First-principles data

DFT (PBEsol) run on Cs₂HgSTe [#26] finished: mean distance from Te to its nearest neighbour = 2.597 Å